{"formula": "SiC", "sg": "P63mc", "case": "C on Si's site at the C core of the basal 90° Shockley partial, 4H polytype, Burgers vector 1/3⟨1-100⟩, line along ⟨11-20⟩, glide plane (0001), core structure: glide set, with the single-period reconstruction, one defect per 12.3 Å of line", "xc": "r²SCAN", "remark": "this method missed its lab check in Si", "binding energy to the dislocation (positive = attractive) at a Fermi level 0.51 eV above the VBM [eV]": 1.02, "binding energy to the dislocation (positive = attractive) at a Fermi level 2.07 eV above the VBM [eV]": 1.02}
{"formula": "indium phosphide", "sg": "F4̄3m", "case": "P-site Si at a perfect (undissociated) screw dislocation, Burgers vector 1/2⟨110⟩, line along ⟨110⟩, core structure: glide set, reconstructed with a double period, one defect per 16.7 Å of line", "xc": "HSE06 on r2SCAN geometries", "remark": "the same calculation in r2SCAN missed its lab check in Si; the core shifts or is rebuilt, so it depends on the defects' spacing", "binding energy to the dislocation (positive = attractive) at a Fermi level 0.55 eV above the VBM [eV]": 1.26, "binding energy to the dislocation (positive = attractive) at a Fermi level 1.25 eV above the VBM [eV]": 0.66}
{"formula": "carbon", "sg": "Fd3̄m", "case": "substitutional S on the C site at the 90° Shockley partial dislocation, Burgers vector 1/6⟨112⟩, line along ⟨110⟩, glide plane (111), core structure: glide set, with the double-period reconstruction, one defect per 10.1 Å of line", "xc": "HSE06 on r2SCAN geometries", "remark": "the same calculation in r2SCAN missed its lab check in Si", "binding energy to the dislocation (positive = attractive) at a Fermi level 0.01 eV above the VBM [eV]": 1.73, "binding energy to the dislocation (positive = attractive) at a Fermi level 4.81 eV above the VBM [eV]": 6.52}
{"formula": "germanium", "sg": "Fd3̄m", "case": "O interstitial at the 90° Shockley partial dislocation, Burgers vector 1/6⟨112⟩, line along ⟨110⟩, glide plane (111), core structure: glide set, with the single-period reconstruction, one defect per 16.1 Å of line", "xc": "HSE06 on r2SCAN geometries", "remark": "the same calculation in r2SCAN missed its lab check in Si; an electronic state is unsure", "binding energy to the dislocation (positive = attractive) at a Fermi level 0.04 eV above the VBM [eV]": 0.91, "binding energy to the dislocation (positive = attractive) at a Fermi level 0.61 eV above the VBM [eV]": 0.91}
{"formula": "Ta", "sg": "Im-3m", "case": "Sb on Ta's site at the 1/2⟨111⟩ screw dislocation, Burgers vector 1/2⟨111⟩, line along ⟨111⟩, one defect per 8.5 Å of line", "xc": "PBEsol", "remark": "the same calculation in r2SCAN missed its lab check", "Eb to the dislocation, positive if attractive [eV]": 0.22}
{"formula": "silicon", "sg": "Fd3̄m", "case": "interstitial V in the core of the full 60° dislocation, Burgers vector 1/2⟨110⟩, line along ⟨110⟩, glide plane (111), core structure: glide set, with a 5/7 ring and its core atoms paired along the line, one defect per 15.4 Å of line", "xc": "r²SCAN", "remark": "this method missed its lab check; the clean dislocation would itself be charged", "defect–dislocation interaction energy at defect charge q = +1, with attraction counted as positive [eV]": 0.47}
{"formula": "zinc sulphide", "sg": "F4̄3m", "case": "substitutional P on the S site at the Zn-core 30° Shockley partial, Burgers vector 1/6⟨112⟩, line along ⟨110⟩, glide plane (111), core structure: glide set, unreconstructed, one defect per 15.2 Å of line", "xc": "r²SCAN", "remark": "this method missed its lab check in Si; includes the potential of a charged line, which depends on the cell", "defect–dislocation interaction energy at defect charge q = -1, with attraction counted as positive [eV]": 0.84}
{"formula": "tungsten", "sg": "Im3̄m", "case": "substitutional Hf (W site) at the 1/2⟨111⟩ dislocation of screw character, Burgers vector 1/2⟨111⟩, line along ⟨111⟩, one defect per 8.2 Å of line", "xc": "r2SCAN on PBEsol geometries", "remark": "this method missed its lab check", "Eb to the dislocation, positive if attractive [eV]": 0.13}
{"formula": "Ag", "sg": "Fm-3m", "case": "interstitial F at the 1/2⟨110⟩ edge dislocation, Burgers vector 1/2⟨110⟩, line along ⟨112⟩, glide plane (111), one defect per 9.9 Å of line", "xc": "RPBE on PBEsol geometries", "remark": "the same calculation in r2SCAN missed its lab check", "Eb to the dislocation, positive if attractive [eV]": 0.61}
{"formula": "gallium arsenide", "sg": "F4̄3m", "case": "substitutional P on the Ga site at the Ga-core 90° Shockley partial, Burgers vector 1/6⟨112⟩, line along ⟨110⟩, glide plane (111), core structure: glide set, with the double-period reconstruction, one defect per 16.0 Å of line", "xc": "HSE06 on r2SCAN geometries", "remark": "the same calculation in r2SCAN missed its lab check in Si", "defect–dislocation interaction energy at defect charge q = 0, with attraction counted as positive [eV]": 1.60}
{"formula": "gallium antimonide", "sg": "F4̄3m", "case": "substitutional Zn on the Ga site at the Sb-core 90° Shockley partial, Burgers vector 1/6⟨112⟩, line along ⟨110⟩, glide plane (111), core structure: glide set, with the double-period reconstruction, one defect per 17.3 Å of line", "xc": "HSE06 on r2SCAN geometries", "remark": "the same calculation in r2SCAN missed its lab check in Si; includes the potential of a charged line, which depends on the cell; an electronic state is unsure", "defect–dislocation interaction energy at defect charge q = -1, with attraction counted as positive [eV]": 0.45}
{"formula": "gallium nitride", "sg": "P6₃mc", "case": "Sc_Ga at the perfect basal screw dislocation, Burgers vector 1/3⟨11-20⟩, line along ⟨11-20⟩, core structure: shuffle set, in the middle of a six-membered ring, one defect per 12.7 Å of line", "xc": "r²SCAN", "remark": "this method missed its lab check in Si", "defect–dislocation interaction energy at defect charge q = 0, with attraction counted as positive [eV]": 1.00}